Simulation summary

- N2 Te1 Zr2 in P6_3/mmc, #194: r2SCAN meta-GGA calculated E_gap 0.00 eV
- Ag2Cu2TeO6 in C2/m: r2SCAN meta-GGA shear modulus G 25 GPa, E-modulus 66 GPa
- Ga1 In1 Se1 Te1 in P-6m2, #187: HSE06 hybrid DFT volume 32.9 Å³/atom
- Cd1 Pb1 S2 in R-3m, #166: r2SCAN+rVV10 shear modulus G 29 GPa, E-modulus 76 GPa
- Pr3 Ru2 Tm2 in C2/c, #15, (1 0 0) face: r2SCAN meta-GGA work function 2.36 eV
- In3 S3 Si4 in P-3m1, #164: r2SCAN+rVV10 bulk elastic modulus 42 GPa
- C3 N3 Ta5 in P-31m, #162, (2-1-12) face: r2SCAN meta-GGA surface energy per unit area 1.93 J m-2
- Ga3 Hg5 La2 in Cmmm, #65, (0 1 0) face: r2SCAN meta-GGA work function 3.55 eV
- Ba2 In1 Nb3 O10 in Amm2, #38: r2SCAN meta-GGA calculated E_gap 0.75 eV
- Ir1 O1 Ti3 in Pnma, #62: r2SCAN meta-GGA calculated E_gap 0.00 eV
- Cu1 Ir1 Ni16 O18 in P312, #149: r2SCAN+U magnetization M 0.11 Bohr magnetons per atom
- F1 H1 O9 Zn9 in C2, #5, (0 0 1) face: HSE06, as a correction to r2SCAN+rVV10 IP (HSE06) 6.59 eV, HSE06 electron affinity of the most stable surface 3.96 eV
- Ag15 Cu1 N32 Nb1 P15 in I-4, #82: r2SCANh volume 11.1 Å³/atom
- Ta3O6N in Cm: r2SCAN meta-GGA (remark: no self-trapped carrier was found) energy gain on self-trapping of an excess electron 0.00 eV, electron self-trapping energy at a metal or metalloid site 0.00 eV
- wurtzite beryllium telluride in P6_3mc, #186, hydrogen in an interstitial position: the study of a defect in DD-RSH-CAM (with r2SCAN+rVV10's lattice and size correction) depth of the defect donor level below the conduction band edge (DD-RSH-CAM functional) 2.33 eV, DD-RSH-CAM acceptor transition level of the defect relative to the valence band maximum 0.79 eV, depth of the deepest CTL from the closest band edge (DD-RSH-CAM functional) 0.79 eV, DD-RSH-CAM defect formation energy of the +1 hydrogen interstitial at the valence band edge (relative to gaseous H2) 1.65 eV
- Y8Rh3Pd21 in P4/mmm: r2SCAN meta-GGA bulk elastic modulus 140 GPa
- Ga1 Rb1 S2 in C2/c, #15: r2SCAN meta-GGA bulk elastic modulus 32 GPa
- Hf2 Os1 Si2 in P4/mbm, #127, (1 0 0) face: r2SCAN meta-GGA surface energy per unit area 2.46 J m-2
- Ag1 O10 Rh3 V2 in R-3m, #166: HSE06 hybrid DFT calculated smallest direct gap 2.19 eV
- Ni1 Pt7 in Fm-3m, #225, (1 1 1) face: RPBE RPBE molecular adsorption energy of H2O -0.25 eV
- Hf1 Nb3 S2 in P4mm, #99: r2SCAN+rVV10 shear modulus G 59 GPa, E-modulus 148 GPa
- Li3Zn4AsS8 in P-4: r2SCAN meta-GGA volume 19.9 Å³/atom
- O8 Sn1 Ti3 in Cmmm, #65: r2SCAN+U (on a learned potential's structures, which DFT didn't relax again where its forces were small, with any size correction from that potential's own relaxations) (remark: here with no correction for the supercell's size) activation energy for oxygen migration by the vacancy mechanism along the most favourable path 1.42 eV
- Fe7 Ge8 Ni8 in F-43m, #216: r2SCAN meta-GGA formation enthalpy -0.06 eV per atom
- Cu2 O3 Sr1 in Cmmm, #65: r2SCAN+U maximum local magnetic moment 0.59 μ_B, saturation magnetization 0.00 T, magnetic energy difference ΔE = E_other − EFM (lowest-energy other order) -167 meV per magnetic atom
- Al2 Hf2 O7 in Fd-3m, #227: r2SCAN meta-GGA formation enthalpy -3.38 eV per atom
- Be13 Ca2 N10 in C2, #5: r2SCANh calculated E_gap 3.53 eV
- Fe1 Pt2 V1 in Pmmn, #59, neutral iron vacancy defect, iron chemical potential at its upper limit: r2SCAN meta-GGA E_f 1.95 eV
- Ca1 Hf2 N3 O1 Sc1 in P4/nmm, #129: r2SCAN meta-GGA calculated density 8.69 g/cm³, E_compound − E_competing phases 50 meV per atom, atomisation energy per atom 6.79 eV per atom, density of states at the Fermi energy 0.17 per eV per atom
- Rb1 Sb1 Sn1 in P6_3mc, #186: r2SCAN+rVV10 magnetization M 0.00 Bohr magnetons per atom
- lead sulphide in P4/ncc, #130: r2SCAN+rVV10 calculated E_gap 1.54 eV [measured: PbS (cubic, Fm-3m): band gap = 0.41 eV (298 K)]
- scandium oxyfluoride in P4_2/m, #84: r2SCAN+rVV10, with faces that a learned potential relaxed and DFT didn't 5 nm particle formation energy from slabs optimized with a machine learning potential rather than DFT -3.968 eV per atom